Compound, Symmetry, Case, Theory, Remark, Surface energy per unit area [J/m²]
LiCuAl4, P4/mmm, (115) surface, r2SCAN, -, 0.99
Ag2HgSnTe2Se2(100) slab, "C2, No. 5", -, r²SCAN+rVV10, may be polar, 0.67
Ta3C2(0001) slab, "P-3m1, No. 164", -, r2SCAN, -, 2.58
YNb3O6, P6322, (0001) surface, r2SCAN, -, 1.72
GeS(0001) slab, "R-3m, No. 166", -, r²SCAN+rVV10, -, 0.14
Cu4B4TeSe7, P1, (100) surface, r2SCAN, -, 0.22
delafossite AgScO2, R-3m, (01-12) surface, r2SCAN, -, 0.85
Lu4Ti3O12, P1, (111) surface, r2SCAN, -, 0.97
Cs3As4OCl6F7, P1, (1-21) surface, r2SCAN, -, 0.08
LuTa7O19(10-11) slab, "P-6c2, No. 188", -, r2SCAN, -, 1.41
V3W, Pm-3n, (310) surface, r2SCAN, -, 2.90
Sr2Fe2O5, Ima2, (001) surface, r2SCAN, may be polar, 1.21